NbS (P-6m2) | r²SCAN (remark: not checked against measurements) | ρλ along the a axis at constant λ 9.73 ×10⁻¹⁶ Ω m² | ρ₀λ product along c (constant mean free path approximation) 6.31 ×10⁻¹⁶ Ω m² | product of bulk resistivity and electron mean free path, averaged over current directions, with constant mean free path 8.24 ×10⁻¹⁶ Ω m²
α-V3S, r2SCAN structure | LAK | ρλ along the a axis at constant λ 26.2 ×10⁻¹⁶ Ω m² | ρ₀λ product along c (constant mean free path approximation) 15.1 ×10⁻¹⁶ Ω m² | ρλ (constant λ, from direction-averaged σ) 21.1 ×10⁻¹⁶ Ω m²
cubic Laves phase CuBe2, r2SCAN structure | LAK | ρλ at constant λ 13.4 ×10⁻¹⁶ Ω m²
BaRhGe3 (I4mm), r2SCAN structure | LAK | ρλ along the a axis at constant λ 22.0 ×10⁻¹⁶ Ω m² | ρ₀λ product along c (constant mean free path approximation) 16.6 ×10⁻¹⁶ Ω m² | ρλ (constant λ, from direction-averaged σ) 19.8 ×10⁻¹⁶ Ω m²
B27-TiB | HSE (remark: not checked against measurements) | ρλ along the a axis at constant λ 19.6 ×10⁻¹⁶ Ω m² | b-axis ρ₀λ figure of merit in the constant-mean-free-path approximation 5.91 ×10⁻¹⁶ Ω m² | ρ₀λ product along c (constant mean free path approximation) 16.7 ×10⁻¹⁶ Ω m² | product of bulk resistivity and electron mean free path, averaged over current directions, with constant mean free path 10.7 ×10⁻¹⁶ Ω m²
ordered Mg0.5Cd0.5Ag (Fm-3m), r2SCAN structure | GGA-PBEsol | ρλ at constant λ 9.34 ×10⁻¹⁶ Ω m²
Pd2B (Pnnm) | RPBE (remark: not checked against measurements) | ρλ along the a axis at constant λ 12.9 ×10⁻¹⁶ Ω m² | b-axis ρ₀λ figure of merit in the constant-mean-free-path approximation 7.74 ×10⁻¹⁶ Ω m² | ρ₀λ product along c (constant mean free path approximation) 22.3 ×10⁻¹⁶ Ω m² | product of bulk resistivity and electron mean free path, averaged over current directions, with constant mean free path 11.9 ×10⁻¹⁶ Ω m²
SrIrIn4 (Pmma), r2SCAN structure, axes b < c < a | r²SCAN | ρλ along the a axis at constant λ 36.8 ×10⁻¹⁶ Ω m² | b-axis ρ₀λ figure of merit in the constant-mean-free-path approximation 21.3 ×10⁻¹⁶ Ω m² | ρ₀λ product along c (constant mean free path approximation) 40.0 ×10⁻¹⁶ Ω m² | ρλ (constant λ, from direction-averaged σ) 30.3 ×10⁻¹⁶ Ω m²
rock-salt TiN (Fm-3m) | r²SCAN (remark: not checked against measurements) | ρλ at constant λ 6.01 ×10⁻¹⁶ Ω m²
KNi2In9 (P6/mmm), r2SCAN structure | r2SCAN+SOC | ρλ along the a axis at constant λ 27.9 ×10⁻¹⁶ Ω m² | ρ₀λ product along c (constant mean free path approximation) 17.3 ×10⁻¹⁶ Ω m² | ρλ (constant λ, from direction-averaged σ) 23.2 ×10⁻¹⁶ Ω m²
CaCu2Ge2 (I4/mmm), r2SCAN structure | HSE | ρλ along the a axis at constant λ 14.7 ×10⁻¹⁶ Ω m² | ρ₀λ product along c (constant mean free path approximation) 9.67 ×10⁻¹⁶ Ω m² | ρλ (constant λ, from direction-averaged σ) 12.5 ×10⁻¹⁶ Ω m²
YMgAl (P-62m), r2SCAN structure | HSE | ρλ along the a axis at constant λ 113 ×10⁻¹⁶ Ω m² | ρ₀λ product along c (constant mean free path approximation) 41.7 ×10⁻¹⁶ Ω m² | ρλ (constant λ, from direction-averaged σ) 71.9 ×10⁻¹⁶ Ω m²
Li2AgSn (Fm-3m), r2SCAN structure | HSE (remark: the lattice has imaginary phonons at 295 K in one or more functionals) | ρλ at constant λ 10.8 ×10⁻¹⁶ Ω m²
LuNiBC (P4/nmm), r2SCAN structure | HSE | ρλ along the a axis at constant λ 23.8 ×10⁻¹⁶ Ω m² | ρ₀λ product along c (constant mean free path approximation) 22.2 ×10⁻¹⁶ Ω m² | ρλ (constant λ, from direction-averaged σ) 23.2 ×10⁻¹⁶ Ω m²
Re7B3 (P63mc), r2SCAN structure | LAK | ρλ along the a axis at constant λ 17.3 ×10⁻¹⁶ Ω m² | ρ₀λ product along c (constant mean free path approximation) 14.1 ×10⁻¹⁶ Ω m² | ρλ (constant λ, from direction-averaged σ) 16.1 ×10⁻¹⁶ Ω m²
antifluorite Ir2P, r2SCAN structure | r²SCAN (remark: the lattice has imaginary phonons at 295 K in one or more functionals) | ρλ at constant λ 9.19 ×10⁻¹⁶ Ω m²
LiPtGa2 (Fm-3m), r2SCAN structure | r2SCAN+SOC | ρλ at constant λ 11.8 ×10⁻¹⁶ Ω m²
BaMo3Se3 (P63/m), r2SCAN structure | r²SCAN | ρλ along the a axis at constant λ 173 ×10⁻¹⁶ Ω m² | ρ₀λ product along c (constant mean free path approximation) 14.9 ×10⁻¹⁶ Ω m² | ρλ (constant λ, from direction-averaged σ) 38.1 ×10⁻¹⁶ Ω m²
Zr9Pt11 (I4/m), r2SCAN structure | r²SCAN | ρλ along the a axis at constant λ 25.5 ×10⁻¹⁶ Ω m² | ρ₀λ product along c (constant mean free path approximation) 19.3 ×10⁻¹⁶ Ω m² | ρλ (constant λ, from direction-averaged σ) 23.0 ×10⁻¹⁶ Ω m²
Ti6Ge5 (Ibam), r2SCAN structure, axes c < a < b | GGA-PBEsol | ρλ along the a axis at constant λ 24.8 ×10⁻¹⁶ Ω m² | b-axis ρ₀λ figure of merit in the constant-mean-free-path approximation 43.0 ×10⁻¹⁶ Ω m² | ρ₀λ product along c (constant mean free path approximation) 13.3 ×10⁻¹⁶ Ω m² | ρλ (constant λ, from direction-averaged σ) 21.7 ×10⁻¹⁶ Ω m²
MgAlSi (Pnma) | HSE (remark: not checked against measurements) | ρλ along the a axis at constant λ 37.8 ×10⁻¹⁶ Ω m² | b-axis ρ₀λ figure of merit in the constant-mean-free-path approximation 10.2 ×10⁻¹⁶ Ω m² | ρ₀λ product along c (constant mean free path approximation) 12.8 ×10⁻¹⁶ Ω m² | product of bulk resistivity and electron mean free path, averaged over current directions, with constant mean free path 14.8 ×10⁻¹⁶ Ω m²
Zr5Pd9P7 (Amm2), r2SCAN structure, axes a < c < b | r2SCAN+SOC | ρλ along the a axis at constant λ 52.7 ×10⁻¹⁶ Ω m² | b-axis ρ₀λ figure of merit in the constant-mean-free-path approximation 86.7 ×10⁻¹⁶ Ω m² | ρ₀λ product along c (constant mean free path approximation) 44.5 ×10⁻¹⁶ Ω m² | ρλ (constant λ, from direction-averaged σ) 56.6 ×10⁻¹⁶ Ω m²
Pt5TlSi (P4/mmm), r2SCAN structure | r²SCAN | ρλ along the a axis at constant λ 13.0 ×10⁻¹⁶ Ω m² | ρ₀λ product along c (constant mean free path approximation) 17.3 ×10⁻¹⁶ Ω m² | ρλ (constant λ, from direction-averaged σ) 14.2 ×10⁻¹⁶ Ω m²
HfRuSi (Ima2), r2SCAN structure, axes c < a < b | LAK | ρλ along the a axis at constant λ 15.4 ×10⁻¹⁶ Ω m² | b-axis ρ₀λ figure of merit in the constant-mean-free-path approximation 86.0 ×10⁻¹⁶ Ω m² | ρ₀λ product along c (constant mean free path approximation) 59.5 ×10⁻¹⁶ Ω m² | ρλ (constant λ, from direction-averaged σ) 32.2 ×10⁻¹⁶ Ω m²
MgZr2 (R-3m), r2SCAN structure | HSE | ρλ along the a axis at constant λ 14.9 ×10⁻¹⁶ Ω m² | ρ₀λ product along c (constant mean free path approximation) 122 ×10⁻¹⁶ Ω m² | ρλ (constant λ, from direction-averaged σ) 21.1 ×10⁻¹⁶ Ω m²
B33 HfPt (Cmcm), r2SCAN structure, axes a < c < b | GGA-PBEsol (remark: the lattice has imaginary phonons at 295 K in one or more functionals) | ρλ along the a axis at constant λ 13.3 ×10⁻¹⁶ Ω m² | b-axis ρ₀λ figure of merit in the constant-mean-free-path approximation 18.7 ×10⁻¹⁶ Ω m² | ρ₀λ product along c (constant mean free path approximation) 19.9 ×10⁻¹⁶ Ω m² | ρλ (constant λ, from direction-averaged σ) 16.8 ×10⁻¹⁶ Ω m²
Zr3Al2 (P42/mnm), r2SCAN structure | GGA-PBEsol | ρλ along the a axis at constant λ 26.7 ×10⁻¹⁶ Ω m² | ρ₀λ product along c (constant mean free path approximation) 10.2 ×10⁻¹⁶ Ω m² | ρλ (constant λ, from direction-averaged σ) 17.4 ×10⁻¹⁶ Ω m²
LuAu3 (Pmmn), r2SCAN structure, axes a < c < b | GGA-PBEsol | ρλ along the a axis at constant λ 13.4 ×10⁻¹⁶ Ω m² | b-axis ρ₀λ figure of merit in the constant-mean-free-path approximation 12.1 ×10⁻¹⁶ Ω m² | ρ₀λ product along c (constant mean free path approximation) 18.2 ×10⁻¹⁶ Ω m² | ρλ (constant λ, from direction-averaged σ) 14.1 ×10⁻¹⁶ Ω m²
BaAlGe (P-6m2), r2SCAN structure | r2SCAN+SOC (remark: the lattice has imaginary phonons at 295 K in one or more functionals) | ρλ along the a axis at constant λ 18.2 ×10⁻¹⁶ Ω m² | ρ₀λ product along c (constant mean free path approximation) 42.4 ×10⁻¹⁶ Ω m² | ρλ (constant λ, from direction-averaged σ) 22.5 ×10⁻¹⁶ Ω m²
WNiP2 (P63/mmc), r2SCAN structure | LAK | ρλ along the a axis at constant λ 23.9 ×10⁻¹⁶ Ω m² | ρ₀λ product along c (constant mean free path approximation) 21.6 ×10⁻¹⁶ Ω m² | ρλ (constant λ, from direction-averaged σ) 23.1 ×10⁻¹⁶ Ω m²
L21 Pd2ZrAl | r2SCAN (VASP) (remark: not checked against measurements; the lattice has imaginary phonons at 295 K in one or more functionals) | ρλ at constant λ 11.2 ×10⁻¹⁶ Ω m²
C15 Al2La | LAK (remark: not checked against measurements) | ρλ at constant λ 16.8 ×10⁻¹⁶ Ω m²